At the ωB97M-V/SMD//B3LYP-D4 level, Si–Si bond breaking by HF attack on SiF3-SiH(SiH3)2 in water (cluster model for Si) (extra explicit waters: 3, etchant: 1 M, mechanism: associative) (remark: this method missed its lab check; no saddle was found, so a constrained structure stands in for it) shows an electronic energy of the third transition state relative to the separated reactants (Si-O forms and 2 H transfers) of 35.1 kJ/mol.

At the ωB97M-V/SMD//B3LYP-D4 level, the aqueous oxidation of the Ge-Ge bond of Ge(OH)2F-GeH3 (a cluster model of germanium) by peracetic acid (3 further explicit waters, etchant at 1 mol/L, multistep oxidation) (remark: this method missed its lab check; probably too high, as this functional overestimates saddles with a long O-O bond) shows an electronic energy of the third transition state relative to the separated reactants (Ge-O forms, Ge-Ge breaks and O-O breaks) of 43.9 kJ/mol.